Calculated properties

Calculations on F14 O10 Re4 Xe3 (space group P-1) with r2SCAN+rVV10 yield a mean Bader charge (Re) of 3.22 e, a mean Bader charge (Xe) of 1.09 e, a mean Bader charge (O) of -0.73 e and a mean Bader charge (F) of -0.63 e.

Calculations on Co1 Nb1 Pt1 V1 (space group Pmmm) with DFT (r2SCAN) yield a mean spins with what they induce (V) of 1.02 μB and a mean spins with what they induce (Co) of 0.98 μB.